Calculated properties

A surface O atom (bonded to Zn, and to Si of the adsorbate; 0.6 Å above the adsorbate-free surface's top heavy atom) beside the adsorbed product of the step SiCl3* → SiCl2* + Cl* (earlier: Si2Cl6 dissociates at its bond to SiCl3; SiCl3 = trichlorosilyl) on clean wurtzite ZnO(10-10) (coverage 0.75 per nm²) was studied in PBEsol ΔSCF on r2SCAN+rVV10 geometries (remark: its lab check passed, but had no case like this; the product may have lower forms), where its EB(O 1s) (adsorbate-free surface E_vac = 0, calibrated to one experimental line) equals 535.96 eV and its XPS chemical shift of O 1s from the substrate component equals 0.35 eV. Within PBEsol ΔSCF on r2SCAN+rVV10 geometries, an O atom (bonded to O and 2 Hf of the surface) of adsorbed atomic O on fluorinated m-HfO2(001) with 7.6 bridging F/nm² (coverage 0.95 per nm²) (remark: its lab check passed, but had no case like this; one of several forms of this termination; the surface is metastable, as it has a lower form; less sure, as electrons probably drifted into a level that the hole pulls down) is found to have an EB(O 1s) (adsorbate-free surface E_vac = 0, calibrated to one experimental line) of 538.32 eV and a XPS chemical shift of O 1s from the substrate component of 1.81 eV.